Within r2SCAN on r2SCAN+rVV10 geometries, the adsorbed product of the step Ta(NMe2)5 → Ta(NMe2)4* + NMe2* on bare anatase-phase TiO2 (101) substrate (coverage 0.86 × 10¹⁴ cm⁻²) (remark: the product may have lower forms) is found to have a vacuum level (VL) shift due to the adsorbate, referenced to the adsorbate-free surface of -1.64 eV.
The adsorbed product of the step SiCl3* → SiCl2* + Cl* (earlier: Si2Cl6 dissociates at its bond to SiCl3; SiCl3 = trichlorosilyl) on pristine (0001) facet of β-phase Si3N4 (coverage 0.67 × 10¹⁴ cm⁻²) was studied in r2SCAN on r2SCAN+rVV10 geometries (remark: the surface is metastable, as it has a lower form; the product may have lower forms), where its vacuum level (VL) shift due to the adsorbate, referenced to the adsorbate-free surface equals 0.43 eV.
Intact adsorbed SiCl4 on hydroxylated (001) face of monoclinic-phase HfO2 bearing 7.6 bridging OH groups per square nanometer (coverage 0.95 × 10¹⁴ cm⁻²) was studied in r2SCAN on r2SCAN+rVV10 geometries, where its vacuum level (VL) shift due to the adsorbate, referenced to the adsorbate-free surface equals 0.43 eV.
Reacted SOCl2 (turned into CH3Cl2OS (with CH3 from the slab, on Si)) on α-cristobalite SiO2(101) with 2.4 OSiMe3 and 2.4 OH per nm² (coverage 0.61 per nm²) was studied in r2SCAN on r2SCAN+rVV10 geometries (remark: one of several forms of this termination; other products may be lower), where its vacuum level (VL) shift due to the adsorbate, referenced to the adsorbate-free surface equals 0.66 eV.